compound & case & method & remark & result \\
\hline
wurtzite-type AlN with indium substituted on 16.7% of the cation sites & cell relaxed to zero stress, single Al$_{40}$In$_{8}$N$_{48}$ SQS, all units switched together via the layered hexagonal phase & DFT-PBEsol & not checked against measurements & ΔE$_{sw}$ (switching barrier) 279.3 meV per formula unit; energy of the polarization-reversed state with respect to the starting state, for a fixed dopant arrangement 0.2 meV per formula unit; ½ΔP on switching, c-axis component 129.9 μC/cm² \\
gaseous C5F10O & name: perfluoro(3-methyl-2-butanone) & ωB97X-D3(BJ) & - & minimum Hirshfeld charge on a single F atom -0.08 e; highest Hirshfeld charge on any F atom -0.07 e; minimum Hirshfeld charge on a single C atom 0.04 e; highest Hirshfeld charge on any C atom 0.23 e; Hirshfeld charge of the oxygen atom -0.17 e \\
oxygen interstitial in melt-quenched amorphous InGaZnO$_{4}$ (3 K/ps) & E$_{F}$ at the CBM, referenced to ½O$_{2}$ & hybrid DFT (HSE06) & a learned potential made the glass; not checked against measurements, and a related check on crystals missed & site-to-site standard deviation of the formation energy in charge state 0 0.21 eV; site-to-site standard deviation of the formation energy in charge state -2 0.28 eV \\
beta-silicon nitride & Mn-on-Si substitution, μ$_{tot}$(q = 0) = 3 μB, μ$_{tot}$(q = -1) = 4 μB & DD-r2SCAN & such barriers missed their lab check, and real ones can be far lower & Marcus barrier for valence-band hole capture by the -1 charge state 0.25 eV \\
second transition state in the aqueous cleavage of the Zr-N bond of Zr(OH)3-NH2 (a cluster model of the oxidised surface of a nitride of Zr) by F⁻ & 3 further explicit waters, etchant at 1 mol/L, a path on which the metal first binds the new group; at this point: Zr-N breaks & B3LYP-D4/C-PCM & - & Zr–N distance to the leaving group 3.121 Å; abs(ν$_{imag}$) 94 1/cm \\
N_2O≡Si dangling bond near the Si(001)/Si$_{2}$N$_{2}$O interface & 3.5 Å into the amorphous Si2N2O from interface 1, total charge +1, reaction: among the atoms of Si-H + H on an anion, a step that breaks O-H and forms H-H & HISS + transition-state theory with a kT/h prefactor & one path at one site in one model; a more direct path may be much lower; the H2 is bound to the site; not checked against measurements & log10 of the zero-point-energy-corrected forward reaction frequency in Hz (s⁻¹) at 125 °C 4.6; log10 of the zero-point-energy-corrected forward reaction frequency in Hz (s⁻¹) at 400 °C 8.2 \\
gaseous RuBr3 & name: ruthenium tribromide & PBE0-D3(BJ)//ωB97X-D3(BJ) & not checked against measurements; a ground state's spin is unsure & adiabatic ionization energy 9.06 eV \\
Si$_{0.5}$Ge$_{0.5}$(100)-(2×1), with one H on each dimer atom & etch step (*Ge)Ge(OH)3 + H2O(g) + H2O(g) → *GeH + Ge(OH)4(g) + H2O(g) (H2O breaking the last Ge-Ge back bond, with a second H2O as the proton's relay; once the site has reacted with 2 H2O), cell area 1.22 nm² & ωB97M-V//r2SCAN+rVV10 with a CCSD(T) cluster correction & r2SCAN+rVV10 missed its lab check on barriers; a higher saddle may lie on the way; a lower path may exist; one random arrangement of the alloy & intrinsic barrier from the adsorbed state 2.04 eV; ΔE$_{TS}$ (relative to the separated reactants) 1.13 eV; E$_{a}$,rev (from the adsorbed products) 1.81 eV \\
amorphous phase of In-Ga-Zn-O with 3:1:2 cation stoichiometry & O atom (bonded to 2 In and 1 Ga at 1.86 to 2.15 Å), pristine, quenched model 5 & LAK on r2SCAN geometries & such values missed their lab check; a learned potential made the glass & ¹⁷O C_Q 5.22 MHz \\
the reaction Rh(C2H4)2(Cp)* → Rh(cyclo[CCHCHCHCH])(C2H4)2* + H* on Rh(211) precovered with 15.7 H per nm² & 1.78 nm² cell & r2SCAN+rVV10//rev-vdW-DF2 & the same calculation in rev-vdW-DF2 missed its lab check on clean surfaces' barriers; the slab's lower magnetic state isn't used & forward activation barrier from the adsorbed reactant 0.43 eV \\
clean Mo(110) surface & tetrakis(dimethylamido)hafnium adsorbed on a full inhibitor layer of aniline (bound by aniline → C6H6N* + ½ H2; 2.6 per nm²), 1.54 nm² slab cell, gas phase at 10 Pa & transition-state theory on optB88-vdW//r2SCAN+rVV10 & not checked against measurements; with estimated vibrations & log10 of the equilibrium fractional coverage of the molecular (non-dissociated) precursor state at 250 °C, ignoring its reactions -6.1 \\
Ga(NMe2)3 adsorbed on α-cristobalite SiO2(101) with 4.9 single silanols per nm² & molecularly adsorbed at 0.61 per nm² & rev-vdW-DF2//r2SCAN+rVV10 & the same calculation in r2SCAN+rVV10 missed its lab check; counts from the monomer, though the vapour can be largely dimers; at best metastable, as a reacted form is lower in r2SCAN+rVV10 & binding energy to the surface (negative if bound) -1.26 eV \\